With r2SCAN+U, we obtain for CaYMoO4 in #91 a calculated electronic band gap of 3.11 eV.